Computed values

* zinc-blende Ge0.5Si0.5 (space group F-43m, cubic), palladium at the germanium position: DFT (r2SCAN) Bader charge of the Pd atom (defect charge +1) -0.93 e